Simulation summary

- amorphous In-Ga oxide (In:Ga = 3:1), O atom (bonded to 2 In and 1 Ga at 1.82 to 2.15 Å), defect-free, quenched sample 3: r²SCAN (remark: such values missed their lab check; a learned potential made the glass) ¹⁷O quadrupolar coupling constant C_Q 5.45 MHz, η$_Q$ 0.06
- amorphous InGaZnO$_4$ cooled from the melt at 270 K/ps, O atom (bonded to 2 Ga and 1 Zn at 1.80 to 1.97 Å), quenched, defect-free, sample ID 3: HSE06 on r²SCAN geometries (remark: such values missed their lab check; a learned potential made the glass) ¹⁷O quadrupolar coupling constant C_Q 5.25 MHz
- amorphous In-Ga-Zn oxide (In:Ga:Zn = 1:4:1), O atom (bonded to 1 In and 3 Ga; 2.30 Å from the defect) at interstitial H (charge -1; as H on metal; nearest metals Ga at 1.6 Å, Ga at 1.7 Å, Ga at 2.9 Å, Ga at 3.1 Å and Ga at 3.2 Å): HSE06 on r²SCAN geometries (remark: such values missed their lab check; a learned potential made the glass; usually not the lowest form at this charge) ¹⁷O quadrupolar coupling constant C_Q 1.68 MHz
- amorphous gallium-zinc oxide (1:1 Ga:Zn), O atom (bonded to 2 Ga and 1 Zn; 3.57 Å from the defect) at an O vacancy (charge 0; the missing O was bonded to 1 Ga and 3 Zn; nearest metals Ga at 1.6 Å, Zn at 1.8 Å, Zn at 2.5 Å, Zn at 2.7 Å and Ga at 3.6 Å): HSE06 on r²SCAN geometries (remark: such values missed their lab check; a learned potential made the glass) ¹⁷O quadrupolar coupling constant C_Q 5.16 MHz
- amorphous In-Zn oxide (In:Zn = 2:1), O atom (bonded to 4 In; 3.84 Å from the defect) at an O vacancy (charge 0; the missing O was bonded to 2 In and 2 Zn; nearest metals In at 1.7 Å, Zn at 2.2 Å, In at 2.4 Å, Zn at 2.6 Å and Zn at 3.3 Å): HSE06 on r²SCAN geometries (remark: such values missed their lab check; a learned potential made the glass) ¹⁷O quadrupolar coupling constant C_Q -1.23 MHz
- amorphous In-Ga oxide (In:Ga = 1:1), O atom (bonded to 2 In and 1 Ga at 1.85 to 2.12 Å), defect-free, quenched sample 3: HSE06 on r²SCAN geometries (remark: such values missed their lab check; a learned potential made the glass) ¹⁷O quadrupolar coupling constant C_Q 6.35 MHz
- non-crystalline In–Ga–Zn oxide with [In]:[Ga]:[Zn] = 3:1:2, O atom (bonded to 2 In and 1 Ga; 3.74 Å from the defect) at interstitial H (charge -1; as H on metal; nearest metals Zn at 1.8 Å, In at 1.9 Å, In at 2.8 Å, Zn at 3.1 Å and Ga at 3.3 Å): r²SCAN (remark: such values missed their lab check; a learned potential made the glass; usually not the lowest form at this charge) ¹⁷O quadrupolar coupling constant C_Q 5.06 MHz, η$_Q$ 0.40
- non-crystalline In–Ga–Zn oxide with [In]:[Ga]:[Zn] = 2:1:2, O atom (bonded to 3 In; 1.64 Å from the defect) at interstitial H (charge +1; as a hydroxyl; nearest metals In at 2.6 Å, Zn at 2.7 Å, In at 2.7 Å, In at 2.7 Å and In at 2.8 Å): HSE06 on r²SCAN geometries (remark: such values missed their lab check; a learned potential made the glass; the sign means little, as η is near 1) ¹⁷O quadrupolar coupling constant C_Q 4.68 MHz
- non-crystalline In–Ga–Zn oxide with [In]:[Ga]:[Zn] = 4:2:3, O atom (bonded to 1 In, 1 Ga and 1 Zn at 1.83 to 2.10 Å), quenched, defect-free, sample ID 4: LAK on r²SCAN geometries (remark: such values missed their lab check; a learned potential made the glass) ¹⁷O quadrupolar coupling constant C_Q 4.36 MHz
- amorphous In-Ga-Zn oxide (In:Ga:Zn = 1:1:2), O atom (bonded to 1 In, 1 Ga and 1 Zn; 2.83 Å from the defect) at interstitial H (charge -1; as a hydroxyl; nearest metals Ga at 2.5 Å, Zn at 2.8 Å, In at 2.9 Å, Ga at 3.0 Å and Zn at 3.3 Å): HSE06 on r²SCAN geometries (remark: such values missed their lab check; a learned potential made the glass; metals trap two of the electrons, and in HSE06 such forms are almost never as stable as charge +1; includes a lasting rearrangement of the glass) ¹⁷O quadrupolar coupling constant C_Q 5.19 MHz
- amorphous indium-zinc oxide (1:3 In:Zn), O atom (bonded to 1 In and 3 Zn; 3.41 Å from the defect) at an O vacancy (charge +2; the missing O was bonded to 4 Zn; nearest metals Zn at 2.4 Å, Zn at 2.5 Å, Zn at 2.6 Å, Zn at 2.6 Å and Zn at 3.3 Å): LAK on r²SCAN geometries (remark: such values missed their lab check; a learned potential made the glass; includes a lasting rearrangement of the glass) ¹⁷O quadrupolar coupling constant C_Q 2.68 MHz
- non-crystalline In–Ga–Zn oxide with [In]:[Ga]:[Zn] = 1:3:2, O atom (bonded to 2 In and 1 Zn; 2.86 Å from the defect) at interstitial H (charge +1; as a hydroxyl; nearest metals Ga at 2.4 Å, Zn at 2.5 Å, Ga at 2.9 Å, In at 3.0 Å and In at 3.0 Å): LAK on r²SCAN geometries (remark: such values missed their lab check; a learned potential made the glass) ¹⁷O quadrupolar coupling constant C_Q 5.83 MHz